r2SCAN ΔSCF predicts that Sc on Si's site next to a vacancy of C in 4H-SiC (P63mc) (4H polytype, charge +1, on the C site with 4 Si at 1.88 to 1.90 Å and the Si site with 4 C at 1.88 to 1.89 Å, atom: Sc with 4 C at 2.12 to 2.90 Å, part of the defect) (remark: such values missed their lab check, which had only other elements) has a core-level Sc 2p binding-energy shift (relative to Sc on Si's site at charge -1) of 1.63 eV, an initial-state part of the Sc 2p shift (relative to Sc on Si's site at charge -1) of 1.84 eV and a final-state (screening) part of the Sc 2p shift (relative to Sc on Si's site at charge -1) of -0.21 eV. HSE06 + transition-state theory with a kT/h prefactor gives a N3≡Ga• dangling bond near the SiO₂/Al₀.₂₅Ga₀.₇₅N polar-face interfaces (0.6 Å into the Al0.25Ga0.75N from interface 1, the metal face, (0001), of Al0.25Ga0.75N against SiO2, total charge 0, reaction: among the atoms of Ga-H + NH3, a step that breaks Ga-H, Ga-O and N-H and forms Al-N, Al-H, Ga-O and H-H) (remark: one path at one site in one model; a more direct path may be much lower; the H2 is bound to the site; not checked against measurements) a log10 of the zero-point-corrected forward rate per second (at 125 °C) of -10.7, a log10 of the zero-point-corrected forward rate per second (at 400 °C) of -0.8, a log10 of the zero-point-corrected reverse rate per second (at 125 °C) of 3.1 and a log10 of the zero-point-corrected reverse rate per second (at 400 °C) of 7.3. r2SCAN ΔSCF on r2SCAN+rVV10 geometries predicts that an F atom (bonded to C; one of 2 alike) of intact adsorbed CF3 on O-covered Ir(111) (0.25 ML, fcc sites, 2×2) (coverage 0.98 per nm²) (remark: not checked against measurements; a bond of the surface opens) has a core-level F 1s binding-energy shift (relative to F bonded to H in gaseous HF, after adding the adsorbate-free surface's work function) of -1.87 eV, an initial-state part of the F 1s shift (relative to F bonded to H in gaseous HF, after adding the adsorbate-free surface's work function) of 1.43 eV and a final-state (screening) part of the F 1s shift (relative to F bonded to H in gaseous HF, after adding the adsorbate-free surface's work function) of -3.30 eV. r2SCAN with half a core hole predicts that an O atom (of a hydroxyl; neighbours In at 2.22 Å (which has 6 O), In at 2.26 Å (6 O), Zn at 2.29 Å (5 O); H at 0.973 Å; 0.97 Å from the defect) at interstitial H (charge +1; as a hydroxyl; nearest metals Zn at 2.3 Å, Zn at 2.5 Å, In at 2.7 Å, In at 2.7 Å and In at 2.7 Å) in a-In-Zn-O (cation ratio In:Zn = 1:2) (1 eV broadening, energy scale calibrated to ZnO's measured peak) (remark: not checked against measurements; a learned potential made the glass) has a peak cross-section of the O K-edge absorption (1st of 4 peaks) of 1.03 Mb, a peak cross-section of the O K-edge absorption (2nd of 4 peaks) of 1.00 Mb, a peak cross-section of the O K-edge absorption (3rd of 4 peaks) of 0.88 Mb and a peak cross-section of the O K-edge absorption (4th of 4 peaks) of 0.56 Mb. r²SCAN predicts that F₂Mg (#136) (rutile-type structure, in tension along [001], other stresses relaxed) (remark: this method missed its lab check; in r2SCAN an instability sets in before the peak) has an ideal tensile strength (first peak of the true stress) of 24.4 GPa and a ratio of the ideal strength to the Young's modulus of 0.137. PBEsol on HSE06 geometries predicts that a complex of the O self-interstitial and an Y-for-Al substitution in corundum (Al₂O₃) (charge +2, spin 1, about C1 symmetry, nucleus: O with 3 Al at 1.88 to 2.00 Å and 1 O at 2.16 Å, with the most spin) has an isotropic ¹⁷O hyperfine coupling a of -14.3 MHz, an axial ¹⁷O hyperfine coupling b (A∥ = a + 2b) of -41.9 MHz, a quadrupole coupling eQVzz/h of ¹⁷O of -7.73 MHz and a net spin on the atom (in its Voronoi cell) of 0.523 electrons. r²SCAN predicts that Ag on Ti's site in TiSi2 (Cmcm) (remark: not checked against measurements) has a solution energy (against bulk Ag and bulk Ti) of 4.78 eV. rev-vdW-DF2 gives As_W in free-standing monolayer 2H-WS₂ (remark: a lower bound, as the guest's own compounds aren't counted; not checked against measurements) a formation energy when neutral (W-rich, with As from solid As) of 5.38 eV and a formation energy when neutral (S-rich, with As from solid As) of 2.89 eV. r²SCAN predicts that a Ga atom (neighbours O at 1.86, 1.98, 1.98, 1.98 and 2.03 Å; nearest metal In at 2.83 Å) in a-In-Ga-O (cation ratio In:Ga = 3:1) (defect-free, quenched sample 7) (remark: not checked against measurements; a learned potential made the glass) has an initial-state Ga 1s binding-energy shift (relative to its element's mean in the defect-free film) of 0.26 eV. r2SCAN+rVV10//rev-vdW-DF2 gives the reaction cyclo[CH2CH2CH2CH2CH2]* → cyclo[CH2CH2CH2CH2CH]* + H* on Co/Si-terminated CoSi2(110) (remark: not checked against measurements) a reaction energy (each species adsorbed separately) of -0.03 eV. PBEsol on HSE06 geometries gives Cl on O's site next to Mg on Zr's site in monoclinic ZrO2 (P21/c) (charge 0, spin 1/2, on the O site with 3 Zr at a mean 2.09 Å, about C1 symmetry, nucleus: Mg with 5 O at 1.95 to 2.45 Å and 1 Cl at 2.34 Å, part of the defect, 2.33 Å from the atom with the most spin) (remark: this charge is never the stable one) a quadrupole coupling eQVzz/h of ²⁵Mg of -7.01 MHz and a net spin on the atom (in its Voronoi cell) of -0.001 electrons. RPBE + harmonic transition-state theory on rescaled r2SCAN geometries and vibrations gives B migration by the interstitial mechanism in V2AlC (P63/mmc) (in the fastest direction, within the (001) plane, under 1 bar each of B2H6 and H2, as if the solution stayed dilute and no compound formed) (remark: not checked against measurements) a log10 of the permeability in atoms/(m s) (100 °C) of -5.3, a log10 of the permeability in atoms/(m s) (400 °C) of 9.2 and a log10 of the permeability in atoms/(m s) (800 °C) of 16.1.